At the CCSD(T)//ωB97X-D3(BJ) level, the gas-phase dissociative ionization e⁻ + ScCl2(NEt2) → ScCl(NEt2) + Cl⁺ + 2 e⁻ (remark: not checked against measurements) shows a thermodynamic energy threshold E_thr at 0 K of 18.36 eV.

According to PBEsol ΔSCF on r2SCAN+rVV10 geometries, an S atom (in F3S; bonded to 3 F, and to O of the surface) of reacted SF4 (split into F3S (on Hf and O) and F (on Hf)) on bare, unpassivated (-111) surface of the monoclinic polymorph of HfO2 (0.76 nm⁻² coverage) (remark: its lab check passed, but had no case like this; other products may be lower; less sure, as electrons probably drifted into a level that the hole pulls down) has an EB(S 2p3/2) (adsorbate-free surface E_vac = 0, calibrated to one experimental line) of 174.23 eV.

At the r2SCAN with half a core hole level, an O atom (neighbours Zn at 1.90 Å (which has 4 O), Zn at 1.98 Å (4 O), Zn at 2.00 Å (4 O), In at 2.13 Å (5 O)) in a-InZnO (In:Zn = 1:1) (undefected host, quenched structure no. 7, broadening width 1 eV, energies corrected to reproduce the experimental peak in ZnO) (remark: such values missed their lab check; a learned potential made the glass) shows an oxygen K-edge XAS onset (0.25 Mb cross-section threshold) of 532.11 eV, an O K-edge XAS centroid (528–548 eV) of 538.99 eV, a X-ray absorption peak energy Ep (O K edge, 1st of 2 peaks) of 538.0 eV and an energy of the 2nd of 2 peaks in the O K-edge XANES of 542.1 eV.

According to r2SCAN+rVV10, pristine (2×2) adatom–rest-atom Si(111) slab after HBr adsorption at 2.0 per nm² (1.53 nm² surface cell) (remark: a rebuilt layer, which a real surface needn't reach) has a number of severed backbonds in the slab cell of 6.

At the harmonic transition-state theory on RPBE//rev-vdW-DF2 level, CCCC(C)O* dissociating to CCCCC* + O* on Al/Cu-terminated η2-CuAl(001) (b < c < a) (remark: the surface itself rearranges) shows a log10 of the rate constant of the forward reaction in s⁻¹ at 200 °C of -0.1, a log10 of the rate constant of the forward reaction in s⁻¹ at 300 °C of 2.3, a log10 of the rate constant of the forward reaction in s⁻¹ at 400 °C of 4.0 and a log10 kb (s⁻¹ per site, unit coverages) at 300 °C of -7.0.

At the PBEsol at r2SCAN's lattice level, a substitutional Mg impurity at the Hf site in ordered Hf0.5Zr0.5O2 (space group #7) (polar orthorhombic phase, alternating Hf and Zr (001) layers, charge state -1, C1 symmetry) shows a mean separation of the defect's magnesium atom from 5 neighbouring oxygen atoms of 2.143 Å.

According to r²SCAN, a N interstitial in fluorite CaF2 (minimum-energy geometry along the jump path) (remark: a rival form or path lies close; not checked against measurements) has a defect relaxation volume in charge state -1 at EF = E_VBM of 13.3 Å3 and a charge-state -1 relaxation volume, Fermi level pinned to the conduction band edge of 2.5 Å3.

At the RPBE on r2SCAN geometries level, Ta migration by the vacancy mechanism in ZrB2 (space group P6/mmm) (on Zr's site, paired with a vacancy of Zr) (remark: the same calculation in r2SCAN missed its lab check; may not be converged with the cell's size) shows an activation energy for diffusion with a frozen-in vacancy concentration of 6.38 eV.

According to optB88-vdW//rev-vdW-DF2, the reaction Co(EtCp)2* → Co(cyclo[C(CHCH3)CHCHCHCH])(EtCp)* + H* on Si-terminated CoSi2(111) precovered with 4.0 CH3 per nm² (surface cell area 1.49 nm²) (remark: the same calculation in rev-vdW-DF2 missed its lab check on clean surfaces' barriers; any barrier to entering the layer is left out) has a TS energy vs. gas-phase reactant of -0.34 eV.

According to r2SCAN+rVV10, a C atom (in C2H5; bonded to 2 H and C, and to Ir of the surface; one of 2 alike) of reacted GaEt3 (split into C2H5Ga (on Ir) and 2 × C2H5 (on Ir)) on bare Ir(111) (coverage 0.98 per nm²) (remark: other products may be lower) has an internuclear distance of the carbon-hydrogen bond of 1.09 Å, a r(C-C) of 1.51 Å, an interatomic distance of the C-Ir bond (adsorbate to substrate) of 2.12 Å and a height above the topmost non-hydrogen atom of the adsorbate-free surface of 2.3 Å.

At the HSE06 level, H_i defect in amorphous In-Sn-Zn oxide, cation ratio In:Sn:Zn = 1:1:1 (sample mean) (remark: a learned potential made the glass; the activation energy is too high, to judge by measurements on In-Ga-Zn oxides) shows a long-range migration barrier from the lowest-energy site, charge state +1 of 1.42 eV.

According to r²SCAN, α-phase Ga2O3 (space group R-3c) with 6.25% of the Ga atoms replaced by Sn (2.6×10²¹ cm⁻³) (neutral dopants arranged periodically, fixed undoped r2SCAN cell, without spin-orbit interaction) (remark: not checked against measurements) has a host-core-aligned shift of the valence band maximum (VBM) with doping of -0.102 eV, an unfolded spectral weight of the valence band maximum of 97 %, a tin character of the valence band edge of 0.3 %, a CBM shift upon doping, with host-core alignment of -0.232 eV, a retained spectral weight at the conduction band minimum (CBM) of 98 % and a Sn character at the bottom of the conduction band of 7.4 %.

According to r²SCAN, an In atom (bonded to 6 O; to 5 O without the defect; 2.75 Å from the defect) at interstitial H (charge -1; as a hydroxyl; nearest metals Ga at 2.5 Å, Ga at 2.6 Å, Ga at 2.6 Å, In at 2.8 Å and In at 2.8 Å) in amorphous indium gallium zinc oxide with an atomic ratio of In:Ga:Zn = 3:2:1 (remark: not checked against measurements; a learned potential made the glass; it may ionize in a larger cell; metals trap two of the electrons, and in HSE06 such forms are almost never as stable as charge +1; includes a lasting rearrangement of the glass; without the cell's charged background, about 0.2 eV higher per unit of positive charge; with the core hole its sign may differ) has an In 1s XPS binding energy shift (initial-state approximation) referenced to the mean of all In sites in the defect-free film of 0.38 eV and a defect-induced initial-state shift in the In 1s binding energy of the same atom of 0.37 eV.

At the HSE06 level, a threefold-coordinated Si atom bonded to two O and one Si near the interface of SiO2 on Si0.75Ge0.25(110) strained to the in-plane lattice constant of Si (1.4 Å into the amorphous SiO2 from interface 1, total charge 0, reaction: Si-H + NH3 → Si-NH2 + H2) (remark: one path at one site in one model; an end point may not be fully relaxed; the path dips below its start; not checked against measurements) shows an initial-state energy EIS referenced to the isolated neutral passivated dangling bond and NH3(g) of 0.49 eV.

According to r2SCAN on r2SCAN+rVV10 geometries, the reaction Ge-Se + CH3OH → Ge-OCH3 + H-Se of one molecule with one Ge-Se bond in GeSe in non-crystalline form (at one Ge–Se bond taken as typical, 2.4 Å long and at 96° to the leaving atom's other bond, attacked Ge coordinated to 2 Se and 2 Ge, leaving Se to 2 Ge) (remark: barely checked against measurements; a learned potential made the glass; probably about 0.2 eV too low, to judge by coupled cluster on molecules) has a barrier height ΔE‡ relative to the infinitely separated molecule and glass of 2.76 eV and a transition-state energy above the molecule's lowest state beside the bond of 3.10 eV.

At the LDA level, monoclinic (P21/c) HfO2 with V on 12.5% of cation sites and N on 6.25% of anion sites (fully relaxed, single Hf28V4O60N4 SQS) shows a mean static dielectric constant at fixed strain of 19.8, a minimum principal value of the static relative permittivity tensor at fixed strain of 15.5, an intermediate principal value of the clamped static dielectric tensor of 21.3 and an ε_max^S (static, largest principal value) of 22.5.

At the HSE06 level, Pca2₁ HfO2 with 3.12% Y on cation sites and 1.56% F on anion sites (fully relaxed, single Hf31YO63F SQS) (remark: not checked against measurements) shows a Hill bulk modulus, BH of 218 GPa and a Hill-averaged shear modulus of 116 GPa.

According to harmonic transition-state theory on r2SCAN+rVV10//rev-vdW-DF2, SiCl4* → SiCl3* + Cl* on F-precovered, Si-terminated NbSi2(10-12) (16.3 F/nm²) (surface cell area 1.53 nm²) (remark: the same calculation in rev-vdW-DF2 missed its lab check on clean surfaces' barriers; the layer has a lower arrangement that the search missed; the barrier may be too high, as the path starts above the reactants' lowest state; the surface itself rearranges; counts from the reactant's rearranged layer; the top may be too high, as its layer is in a higher form than the reactant's; may include a further rebuilding of the surface; may be too fast, as any rise to the separated fragments isn't counted) has a log10 of the reactive uptake coefficient at 300 °C, excluding site blocking by the layer of -32.4.

According to r2SCAN on HSE06 geometries, Ca on Ga's site next to Ca on Ga's site in wurtzite GaN (space group P63mc) (charge -1, spin 1/2, about Cs symmetry, nucleus: N with 4 Ga at 1.93 to 1.96 Å, 2.94 Å from the atom with the most spin, mean of 2 alike) has a ¹⁴N quadrupole coupling constant e²qQ/h of 0.30 MHz and a spin density integrated over the atom's Voronoi cell of 0.049 electrons.

At the r2SCAN+rVV10//rev-vdW-DF2 level, the reaction MoO2(acac)2* → MoO2(acac)* + acac* on Mo(321) (acac: acetylacetonate) (remark: the same calculation in rev-vdW-DF2 missed its lab check; the barrier may be far too high, as the path may not begin at the reactant's lowest pose; no saddle, as the path falls straight to the products) shows a peak energy of the proposed reaction pathway with respect to the adsorbed reactant of 0.55 eV and an Ea,app along the proposed path (gas-phase reactant as reference) of -7.46 eV.

According to HSE06, substitutional N on the O site in amorphous Ga-Zn-O (Ga:Zn = 5:1) (mean over 7 sites with 3 Ga around the defect's anion, Fermi level at the conduction band minimum, against ½N2 and ½O2) (remark: a learned potential made the glass; not checked against measurements, and a related check on crystals missed) has a formation energy in charge state -1 of 3.13 eV.

At the HSE06 level, an N atom (bonded to 1 Al at 1.89 Å and 3 Ga at 1.95 to 1.96 Å; 3.3 Å from the defect's centre; 4.1 Å into the Al0.25Ga0.75N from the interface at the N face (000-1) of GaN) at an N vacancy (charge 0; spin moment 1 μB; 4.1 Å into the Al0.25Ga0.75N from the interface at the N face (000-1) of GaN) in a stack of Al0.25Ga0.75N grown pseudomorphically on GaN(0001) (remark: one small model of the interface; the alloy is an ordered stand-in) shows a ground-state intrinsic atomic orbital charge q_IAO of N of -0.90 e.

According to HSE06, an O vacancy with added N near the interface of amorphous Al2O3 on amorphous InGaZnO4 (0.6 Å into the amorphous Al2O3 from interface 1) (remark: one site in one model; the passivant doesn't stay bonded at the defect; its depth differs with its charge) has a net spin magnetic moment in charge state +5 of 0.00 Bohr magnetons, a shortest bond length of the N atom, to O, charge state +5 of 1.233 Å and an IAO charge on the nitrogen atom (q = +5) of 0.34 e.

According to r2SCAN-D4/SMD//B3LYP-D4, water attack on a Si(OH)3-CH2Si(OH)3 cluster representing SiC or SiCO with Si–C bond rupture in aqueous medium (competing direct path, no adduct formed, not the lowest path found, 3 extra explicit waters, pure water) (remark: this method missed its lab check) has a Gibbs free energy of activation ΔG‡ at 25 °C for the greatest climb from the reactants or any previously reached minimum of 166.1 kJ/mol.